{"compound": "CoMnTaTi", "space_group": "P4mm, No. 99", "method": "r²SCAN", "modulus of the Co atomic spin moment with SO coupling [μB]": 1.36, "total ms (with SOC) [μB per formula unit]": 0.99}
{"compound": "Ba2InSbTe5", "space_group": "Cmc21", "method": "r2SCAN+rVV10", "conduction-band effective mass [m_0]": 0.23}
{"compound": "Mg3PtAl3Si2", "space_group": "P-62m", "method": "r²SCAN", "remark": "metallic, and in good metals electrons carry most of the heat", "electron thermal conductivity ke at 300 K (WF law) [W/m·K]": 62, "bulk/shear modulus ratio": 1.82, "longitudinal sound velocity vL [km s⁻¹]": 6.12, "vt [km s⁻¹]": 3.45, "mean sound speed [km s⁻¹]": 3.83, "Debye temperature θD [K]": 443, "lower limit of lattice thermal conductivity [W/m·K]": 1.1}
{"compound": "DyCaNaF6", "space_group": "P3, No. 143", "method": "r²SCAN", "E_f [eV per atom]": -4.12}
{"compound": "Ga2AgRh4Cr", "space_group": "P4/mmm, No. 123", "method": "r²SCAN", "number of electrons in occupied 4s states per Ga atom": 1.2, "band center ε_4s − EF of occupied Ga states [eV]": -7.08, "number of electrons in occupied 4p states per Ga atom": 2.2, "band center ε_4p − EF of occupied Ga states [eV]": -3.80}
{"compound": "AlPtPdNb", "space_group": "P4mm, No. 99", "method": "r²SCAN", "volume per atom [Å3/atom]": 15.2}
{"compound": "AuSe3", "space_group": "Pnma, No. 62", "method": "r2SCAN+rVV10", "5d-projected local density of states at the Fermi level per eV per gold atom": 0.31, "4p-projected local density of states at the Fermi level per eV per selenium atom": 0.42}
{"compound": "V3Zr2Si", "space_group": "P63/mmc, No. 194", "method": "r²SCAN", "magnitude of e²qQ/h at the V site [MHz]": 3.60, "highest-frequency V NQR line [MHz]": 0.762, "main component Vzz of the EFG tensor at Si [×10²¹ V/m²]": -2.60, "quadrupole asymmetry parameter for silicon": 0.07}
{"compound": "NaAmIrH6", "space_group": "F-43m", "method": "r²SCAN", "dNN(Ir–H) [Å]": 1.68, "dNN(Am–H) [Å]": 2.60, "dNN(Na–H) [Å]": 2.60}
{"compound": "Ru5Ti4Mg", "space_group": "P4/mmm, No. 123", "method": "r²SCAN", "product of resistivity and electron mean free path along the least favourable axis [×10⁻¹⁶ Ω m²]": 13.2}
{"compound": "YAsO3", "space_group": "R-3", "method": "r2SCAN+rVV10", "hull distance [meV atom⁻¹]": 156, "cohesive energy [eV per atom]": 5.75, "ρ_calc [g cm⁻³]": 4.21}
{"compound": "NbRbCs2Te4", "space_group": "I-42m, No. 121", "method": "r2SCAN+rVV10", "main component Vzz of the EFG tensor at Cs [×10²¹ V/m²]": -10.2, "quadrupole asymmetry parameter for cesium": 0.25, "magnitude of e²qQ/h at the Cs site [MHz]": 0.842, "highest-frequency Cs NQR line [MHz]": 0.179, "main component Vzz of the EFG tensor at Rb [×10²¹ V/m²]": -5.64, "quadrupole asymmetry parameter for rubidium": 0.00}